First-principles data

crystal; space group; system; method; remark; result
behierite (TaBO₄); -; gap: own, wavelength: 450, height: 90; MPB, on r²SCAN+rVV10; -; least pitch of two waveguides at 450 nm 616 nm
MgCu2Ga3; Immm; -; r2SCAN; -; "shear modulus 36 GPa; Young's modulus 96 GPa"
Cs3HgI5; Pbca; -; r2SCAN; -; electronic permittivity 3.47
chalcopyrite BeSiAs₂; -; -; Boltzmann equation in r²SCAN; -; "share of the lattice thermal conductivity that is tunnelling between modes at 300 K by the Boltzmann equation in r2SCAN 0.37 %; ratio of the best direction's lattice thermal conductivity to the worst's at 300 K by the Boltzmann equation in r2SCAN 1.01; lattice thermal conductivity in its worst direction at 300 K by the Boltzmann equation in r2SCAN 123.08 W/(m K); mean width of the phonons, as a share of their frequency, in r2SCAN at 300 K 0.2 %; mean lattice thermal conductivity at 300 K by the Boltzmann equation in r2SCAN 123.60 W/(m K)"
Cu₂GaS₃; Cc, no. 9; -; r2SCAN; "without scattering by electrons; metallic, and in good metals electrons carry most of the heat; the lattice part leaves out scattering by electrons, so may be too high"; "lattice thermal conductivity along a at 300 K by the Boltzmann equation in r2SCAN 17.11 W/(m K); lattice thermal conductivity along b at 300 K by the Boltzmann equation in r2SCAN 16.20 W/(m K); lattice thermal conductivity along c at 300 K by the Boltzmann equation in r2SCAN 18.31 W/(m K); mean lattice thermal conductivity with one isotope of each element at 300 K by the Boltzmann equation in r2SCAN 17.18 W/(m K); lattice thermal conductivity in its best direction at 300 K by the Boltzmann equation in r2SCAN 18.56 W/(m K)"
Y₃Au₄Zn₂; Amm2, no. 38; (102) surface plane; r²SCAN+rVV10; -; surface energy 1.36 J/m²
Ba₂Ge₂Te₅; Pna2₁, no. 33; -; r²SCAN+rVV10; -; volume 34.3 Å³ per atom
Sr2ZnAl7; P4mm; -; r2SCAN; -; computed band gap 0.00 eV